Ba3ZrV2O9 in C2; r2SCAN+U; band gap pressure coefficient -47.5 meV/GPa; calculated hydrostatic deformation potential of the gap (dE_g/dlnV) 6.06 eV; normalized volume derivative of the magnetic moment, (V/M)(dM/dV) 0.69; B 127 GPa
Ca3 O8 Ta2 in I4<sub>1</sub>/a; r²SCAN; band gap pressure coefficient 19.3 meV/GPa; calculated hydrostatic deformation potential of the gap (dE_g/dlnV) -2.51 eV; calculated volume deformation potential of the minimum direct band gap -2.66 eV; B 130 GPa
C<sub>10</sub>H<sub>12</sub>O<sub>3</sub>N<sub>2</sub> in P1; r2SCAN+rVV10; band gap pressure coefficient -56.7 meV/GPa; calculated hydrostatic deformation potential of the gap (dE_g/dlnV) 0.62 eV; calculated volume deformation potential of the minimum direct band gap 0.86 eV; B 10.9 GPa
Ca2 S5 Sn2 in Cmc2<sub>1</sub>; r2SCAN+rVV10; band gap pressure coefficient -487 meV/GPa; calculated hydrostatic deformation potential of the gap (dE_g/dlnV) 9.05 eV; calculated volume deformation potential of the minimum direct band gap 6.71 eV; B 18.6 GPa